DFT results

At the DFT (r2SCAN) level, BeCdSi2P4 [I-4, No. 82] shows a calculated band gap of 1.6 eV.

At the r²SCAN, from the Fermi surface level, LiY4Mg3 [R-3m, No. 166] shows a mean plasma frequency of 3.04 eV.